When GeIF3 [No. 36] (pressurized to 3 GPa) is calculated with r2SCAN+rVV10, the electron effective mass m* is 0.50 m_e.
When H8As2ClF [No. 216] is calculated with WC, the formation energy is -0.30 eV/atom.
When WTi2IrO8 [No. 35] (pressurized to 5 GPa) is calculated with r2SCAN, the largest Ti–ligand distance in the first coordination shell is 2.042 Å and the relative volume variation is -1.883 %.
We ran r2SCAN on WGeSi2O8 [No. 143] and found that its D_calc is 3.405 g/cm³, its mean NN distance is 1.650 Å, its cell parameter a is 5.165 Å, its lattice constant c is 9.301 Å and its ⟨dNN⟩ (W site, 4-fold coordination) is 1.908 Å.
When unstrained Y2O3 (Ia-3) is measured, the refractive index is 1.92 (mean index). We ran HSE06+BSE on A-type Y2O3 (uniaxial strain ε = -3.6% along [1-100]) and found that its refractive index at 589 nm including excitonic effects is 2.161.
When Co2PtAl4 [No. 44] is calculated with r2SCAN, the bulk modulus B is 158 GPa.
When CB4Cl6O [No. 160] (pressurized to 0.5 GPa) is calculated with rVV10, the calculated bandgap energy is 3.90 eV.
We ran N12 on Pb3Hg3SeTe5 [No. 8] and found that its electron effective mass m* is 0.29 m_e.
We ran HSE06 on UCo4Sn [No. 216] (uniaxial strain ε = +0.5% along [111]) and found that its DOS near EF (about ±0.2 eV) is 0.533 states/eV per atom, its strain-induced change in total energy is 0.244 meV atom⁻¹ and its stress along the uniaxial loading direction (positive for tension) is 1.162 GPa.
We ran r2SCAN on ScCr2Ge2 [No. 139] ((001)-plane biaxial strain: -1%) and found that its cell parameter a is 3.869 Å, its lattice constant c is 11.08 Å, its D_calc is 5.888 g/cm³, its mean NN distance is 2.551 Å, its shortest center-to-vertex distance in the Sc coordination polyhedron is 2.985 Å and its largest Sc–ligand distance in the first coordination shell is 3.380 Å.
When CuInSTe [No. 160] is calculated with HSE06, the lowest ω_opt(Γ) (< 0 if imaginary) is 36.91 cm⁻¹.
When Mg4Sb2N [No. 139] is calculated with PET-OMat-S (machine-learned potential), the GH is 30.59 GPa, the Young's modulus (Voigt–Reuss–Hill average) is 79.28 GPa, the C11 is 95.94 GPa, the C12 is 46.22 GPa, the C13 is 46.52 GPa and the C33 is 114.0 GPa.
We ran HSE06 on YHg2Al2 [No. 139] and found that its C33 is 170.8 GPa, its C44 is 47.48 GPa, its Poisson's ratio (Voigt–Reuss–Hill average) is 0.272, its polycrystalline longitudinal sound velocity is 4.148 km/s, its transverse elastic wave velocity in the polycrystal is 2.323 km/s and its Debye temperature ΘD from the average sound velocity is 277.5 K.
We ran HSE06+BSE on GdVO4 [I41/amd] (-2.4% uniaxial strain along [001]) (remark: doubtful) and found that its lowest direct exciton binding energy is 1.329 eV and its refractive index at 589 nm including excitonic effects is 2.144.
When Ag5FCl4 [No. 139] is calculated with r2SCAN, the formation energy is -0.69 eV/atom.
We ran PBEsol on Ta4FeZn [P4/mmm] (remark: without LO-TO splitting) and found that its maximum zone-center phonon frequency (no LO-TO splitting) is 216 cm⁻¹.